DFT results

HgCd₂Te₃ in P3m1, No. 156, +2.25% shear strain between [1-100] and [11-20]
functional: Stillinger-Weber (force field)
E_strain: 1.020 meV/atom
shear stress: 0.421 GPa

BiSbI₆, 2D sheet, +1% uniaxial strain along a shortest lattice vector
functional: r2SCAN
electron affinity χ: 4.01 eV

CuCo2Ni3 in C2/m
functional: PBEsol
ΔEf: 0.03 eV atom⁻¹

TiZrO₄ in C2/m, No. 12, +0.75% biaxial strain in the (010) plane
functional: r2SCAN
mean atomic volume: 13.5 Å³/atom